Computed values

crystal	space group	case	method	remark	result
calcium fluoride CaF2	No. 225	vacant fluorine site, spin-polarized, total moment 0 μB at charge state +1 and 1 μB at charge state 0	HSE06	such energies were too low in their lab check	vertical optical ionization energy, electron to the conduction band, initial charge state 0 3.75 eV; classical (Franck-Condon) emission energy for radiative hole capture at charge 0 5.70 eV
wurtzite AlN	P63mc	Ge on Al's site next to Zr on Al's site, charge 0, atom: N with 3 Al at 1.80 to 2.00 Å and 1 Zr at 2.01 Å, 2.0 Å from the defect	r²SCAN	-	ground-state Bader charge of N -2.16 e; Δq_Bader(N) relative to the pristine bulk 0.25 e
monoclinic HfO2(-111) hydroxylated to 2.3 terminal OH/nm² and 2.3 bridging OH/nm²	-	reaction O-H* + SiH(NMe2)3 → O-SiH(NMe2)2* + HNMe2 (first ligand exchange), lateral cell size 1.31 nm²	r2SCAN+rVV10	not checked against measurements; other bonds change too	reaction energy from separated reactants to separated products -1.18 eV
4H-SiC	-	gold at an interstitial site, 4H polytype, charge 0, spin 1/2, about C1 symmetry, nucleus: Si with 4 C at 1.81 to 1.90 Å, 2.69 Å from the atom with the most spin	r2SCAN on HSE06 geometries	this charge is never the stable one	atomic spin population (Voronoi partitioning) 0.041 electrons